First-principles data

- tetragonal MgTiRh in #129: r2SCAN meta-GGA shear elastic modulus 68 GPa, Young's modulus E 167 GPa
- monoclinic Cr3(PO4)2 in #14: r2SCAN+U shear elastic modulus 46 GPa, Young's modulus E 120 GPa
- Ce4Ge2Bi in I-42d: r2SCAN+rVV10 shear elastic modulus 30 GPa, Young's modulus E 76 GPa
- hexagonal LaPd6Si4 in #187: DFT-LDA shear elastic modulus 58 GPa, Young's modulus E 158 GPa